First-principles data

r²SCAN+U gives Mn4Ti3Ge5O20 (P-1) a bulk modulus K of 140 GPa.
r²SCAN+rVV10 gives RhIrSe3 (R-3) (ISPIN = 1) a ρ_calc of 9.37 g/cm³ and a cohesive energy of the solid of 4.72 eV/atom.
DFT-r2SCAN gives HfZrRu2Te2 (P-4m2) a magnetic moment per atom of 0.00 μB/atom.
DFT-r2SCAN predicts that NiSi3P4 (I-42m) has a magnetic moment per atom of 0.00 μB/atom.
r²SCAN+rVV10 predicts that Ag2CdBi (Pmm2) has a plasma frequency ωp along a of 6.57 eV, a plasma energy along the b direction of 6.00 eV, a c-axis plasma frequency of 5.52 eV and a maximum plasma frequency over all directions of 6.57 eV.
a learned potential, Reuss's bound at 300 K, on a structure that the potential relaxed and DFT didn't gives HfSi2 (P6_222) a MLIP-predicted bulk modulus (Reuss average) at 300 K of 141.5 GPa.
DFT-r2SCAN predicts that TiMo2C2 (R-3m) has an intrinsic resistivity at 300 K of 23.6 μΩ·cm.
HSE06+D3 gives Ba2Mg3CdAs4 (P-4m2) a heat of formation of -1.03 eV/atom.
DFT-PBEsol predicts that Ga (Pnnm) has a ρ_calc of 6.10 g/cm³, an energy relative to competing phases of 58 meV atom⁻¹ and an electronic density of states at the Fermi level N(EF) of 0.34 per eV per atom. When Ga (complex, Cmce) is measured, the density is 5.91 g/cm³ (298 K).
r²SCAN+rVV10 predicts that Ba3N (P63/mcm) has a bulk modulus K of 14 GPa.
DFT-r2SCAN predicts that the (010) facet of Ga2Al3P3Se3 (Pmc2_1) has a surface energy σ of 0.52 J/m^2.
r²SCAN, of the electrons alone, at long wavelengths predicts that LiBiF4 (I41/a) has an optical anisotropy Δn of 0.082 and an index of refraction of 1.665.
a learned potential, Reuss's bound at 300 K, on a structure that the potential relaxed and DFT didn't gives SrCu4Zn2 (Pnma) a MLIP-predicted bulk modulus (Reuss average) at 300 K of 69.6 GPa.
DFT-r2SCAN predicts that the (310) surface of Ti2GeO6 (Pnnm) has a surface energy σ of 0.84 J/m^2.
DFT-r2SCAN gives Cs2Cd2InAlTe6 (C2/c) a bulk modulus K of 21 GPa.
DFT-r2SCAN predicts that the (11-20) facet of WC-type ZrTe has a work function Φ of 3.65 eV.